- initially bare C-type (bixbyite) In₂O₃(111) after HBr adsorption to a surface coverage of 6.8 per square nanometer, 1.78 nm² slab cell: r2SCAN+rVV10 (remark: a rebuilt layer, which a real surface needn't reach; from a provisional projection) mean ICOHP of the intact back bonds to In before the modification (surface O bonded to 1 H of the added atoms) -4.00 eV, mean ICOHP of the intact back bonds to In after the modification (surface O bonded to 1 H of the added atoms) -3.18 eV
- clean (110) surface of InP following HBr adsorption to a coverage of 6.1 molecules/nm², 1.47 nm² slab cell: r2SCAN+rVV10 (remark: a rebuilt layer, which a real surface needn't reach; from a provisional projection) mean ICOHP of the intact back bonds to In before the modification (surface P bonded to 1 H of the added atoms) -4.71 eV, mean ICOHP of the intact back bonds to In after the modification (surface P bonded to 1 H of the added atoms) -4.47 eV